Sn_Al at the Σ5 (310)[001] STGB of CsCl-type NiAl, substituting on the most compressed Al site, one solute atom per 0.78 nm²; r²SCAN (remark: not checked against measurements); segregation energy from a substitutional site in bulk NiAl (negative if bound): 0.00 eV